Simulation summary

- tetragonal sodium tetrathioantimonate (P-421c): r²SCAN E_f -0.94 eV atom⁻¹
- PdPt2Au2 (Pmmn): r²SCAN E_f -0.02 eV atom⁻¹
- BaHgO2 (P63/mcm): HSE E_f -1.53 eV atom⁻¹
- MgRh2Pb2 (P-3m1): r²SCAN E_f -0.24 eV atom⁻¹
- Co2IrPd6Pt (P4/nmm): r²SCAN E_f -0.02 eV atom⁻¹
- Pb6Sc7Hf8N12 (P-31m): r²SCAN E_f -1.53 eV atom⁻¹
- Ag2BeSnO4 (I-4): r2SCAN+rVV10 E_f -1.36 eV atom⁻¹
- ordered Ba0.5Sr0.5Cu2O2 (I-4m2): HSEsol E_f -1.47 eV atom⁻¹
- Ti2Ir2Au2Al (Amm2): r²SCAN E_f -0.76 eV atom⁻¹
- Sr2PbAl2O3 (R32): r2SCANh E_f -2.31 eV atom⁻¹
- Sr4Bi6O13 (Amm2), treated as non-magnetic: HSE E_f -1.77 eV atom⁻¹
- Al2HfO5 (Cmcm): r²SCAN E_f -3.40 eV atom⁻¹
- ordered Hf7.5Ti3.5W0.5Mo0.5O24 (Cmm2): r2SCANh E_f -3.49 eV atom⁻¹
- FeNi2 (Pmma): r²SCAN E_f -0.12 eV atom⁻¹
- CsTi15B24Sb6 (P-31m): r2SCAN+rVV10 E_f -0.94 eV atom⁻¹
- GdCu8Cd3GaGe3Te4Se12 (Pm): r2SCAN+rVV10 E_f -0.46 eV atom⁻¹
- Y2Zr5O13 (R3): r²SCAN E_f -3.78 eV atom⁻¹
- RbHf7Nb2N10 (P-6m2): r²SCAN E_f -1.62 eV atom⁻¹
- ThZrO4 (C2/c): r²SCAN E_f -3.92 eV atom⁻¹
- NiIrP (P4/nmm): r²SCAN E_f -0.49 eV atom⁻¹
- Mg3NiO4 (Cm): r2SCAN+U E_f -2.39 eV atom⁻¹
- calcio-olivine (calcium orthosilicate): r²SCAN E_f -3.33 eV atom⁻¹ [lab value: formation enthalpy -539 kcal/mol, or -3.339 eV/atom (γ, single crystal, 298 K)]
- LiV3O4 (R-3m): r²SCAN E_f -2.37 eV atom⁻¹
- Ca3C16Cl2 (R-3m): r2SCAN+rVV10 E_f -0.44 eV atom⁻¹
- RbKHf6Ti9C12O6 (P-6c2): r²SCAN E_f -1.64 eV atom⁻¹
- Ag3Ge5As6 (I-43m): r²SCAN E_f -0.03 eV atom⁻¹
- ordered CaSn0.5Ge0.5Te2 (R-3m): r²SCAN E_f -0.96 eV atom⁻¹
- half-Heusler MnPtBi: r2SCAN+rVV10 E_f -0.37 eV atom⁻¹
- Mg3CoO4 (I-43m): r2SCAN+U E_f -2.59 eV atom⁻¹
- ordered Ga0.5Al0.5Te (P63mc): r2SCAN+rVV10 E_f -0.44 eV atom⁻¹
- Ru4Ta3O14 (P42/mnm): r²SCAN E_f -2.06 eV atom⁻¹
- MoCr3Ge4 (R3): GGA-PBEsol E_f -0.07 eV atom⁻¹